First-principles data

With PBEsol, we obtain for Y2In3Ga3N8 (space group P3m1, no. 156) a Debye temperature derived from elastic moduli of 360.0 K.